First-principles data

According to hybrid DFT (HSE06), double perovskite Ba2MnWO6 has a volume of 13.8 Å³/atom.
According to r2SCAN+rVV10, Cs2SnBr2Cl4 (I4/mmm) has a volume of 31.8 Å³/atom.
At the DFT (r2SCAN) level, La2NiFeO6 (#14) shows a volume of 11.7 Å³/atom.
At the r2SCAN+U level, Li5Fe3O8 (P1) shows a volume of 8.7 Å³/atom.